Within PBE+D3(BJ), InB₃N₄ (space group Imm2) is found to have a volumetric mass density of 3.679 g/cm3, a mean NN distance of 1.525 Å, a lattice parameter a of 2.687 Å, a length of lattice vector b of 13.34 Å, a c of 5.118 Å and an In-site bond length averaged over the 3 nearest neighbours of 1.887 Å.